Simulation summary

According to rev-vdW-DF2, the reaction HF* + O* → OH* + F* on Al-terminated θ-CuAl2(001) (remark: not checked against measurements) has a surface reaction energy ΔE, each adsorbate in its own cell of -0.93 eV.